{"formula": "TlVO2(SeO3)", "sg": "Pna21", "xc": "r²SCAN", "energy relative to competing phases [meV/atom]": -17}
{"formula": "strontium oxide SrO2", "sg": "I4/mmm, tetragonal", "xc": "r2SCAN+rVV10", "energy relative to competing phases [meV/atom]": -113}
{"formula": "Cs3LaI4Br2", "sg": "P-4, tetragonal", "xc": "r2SCAN+rVV10", "energy relative to competing phases [meV/atom]": 11}
{"formula": "lanthanum nickel iodide La2Ni2I", "sg": "P-1, triclinic", "xc": "r²SCAN", "energy relative to competing phases [meV/atom]": -67, "DOS at E_F [per eV per atom]": 0.61}
{"formula": "platinum indium phosphide Pt5InP", "sg": "P4/mmm, tetragonal", "xc": "r²SCAN", "energy relative to competing phases [meV/atom]": -26, "DOS at E_F [per eV per atom]": 0.18}
{"formula": "intermetallic Li6Ba2Au", "sg": "P4mm, tetragonal", "xc": "r2SCAN+rVV10", "energy relative to competing phases [meV/atom]": 40}
{"formula": "NaNb2O4Br3", "sg": "Cmm2, orthorhombic", "xc": "r2SCAN+rVV10", "energy relative to competing phases [meV/atom]": 44}
{"formula": "Cs2HgI2F2", "sg": "I4/mmm, tetragonal", "xc": "r2SCAN+rVV10", "energy relative to competing phases [meV/atom]": -1}
{"formula": "NaCl3", "sg": "Pnma", "xc": "r2SCAN+rVV10", "energy relative to competing phases [meV/atom]": 41}
{"formula": "Si3N4", "sg": "Pnma, orthorhombic", "xc": "r²SCAN", "energy relative to competing phases [meV/atom]": 43}
{"formula": "SrAuAl", "sg": "P213", "xc": "r²SCAN", "energy relative to competing phases [meV/atom]": -17, "DOS at E_F [per eV per atom]": 0.25}
{"formula": "cesium gallium oxide CsGaO2", "sg": "Cm, monoclinic", "xc": "r²SCAN", "energy relative to competing phases [meV/atom]": 21}
{"formula": "rubidium cadmium scandium telluride RbCdScTe3", "sg": "Cmcm, orthorhombic", "xc": "r²SCAN", "energy relative to competing phases [meV/atom]": 21}
{"formula": "LaIrSi2P", "sg": "I4mm, tetragonal", "xc": "r2SCAN+rVV10", "energy relative to competing phases [meV/atom]": 106, "DOS at E_F [per eV per atom]": 0.28}
{"formula": "rubidium sulfide Rb13S2", "sg": "R-3, rhombohedral", "xc": "r²SCAN", "energy relative to competing phases [meV/atom]": 58, "DOS at E_F [per eV per atom]": 0.63}
{"formula": "magnesium beryllium chloride MgBe2Cl6", "sg": "C2/c, monoclinic", "xc": "r2SCAN+rVV10", "energy relative to competing phases [meV/atom]": 40}